Calculated properties

| crystal | space group | system | method | remark | defect formation energy [eV] |
|---|---|---|---|---|---|
| WAl5 | P6322 | neutral Al vacancy (site 1 of 3), 48-atom cell, W-rich | r²SCAN | doubtful | 1.63 |
| Zr4CN | #65 | neutral nitrogen-on-carbon antisite, 24-atom cell, from the pure elements | PET-MAD-S 1.6 (machine-learned potential) | - | -2.03 |
| ThOSe | #129 | neutral missing selenium atom, 24-atom cell, from the pure elements | LDA | doubtful: it includes the strain energy of another functional's geometry | 4.16 |
| SnSi5C4Ge2 | P3m1 | neutral Si-on-Ge antisite (3-fold site), 48-atom cell, from the pure elements | SevenNet-l3i5 (machine-learned potential) | doubtful: it relaxed to a cell whose proportions differ from the given one's by over 8% | -0.01 |